We ran rev-vdW-DF2 on molybdenum tetraboride (MoB4) (space group #71) (remark: doubtful: it includes the strain energy of another functional's geometry) and found that its formation energy is -0.2 eV/atom.

When Ag2Cu2Cl3Br (space group Pmm2) is calculated with DFT (PBE), the formation energy is -0.3 eV/atom.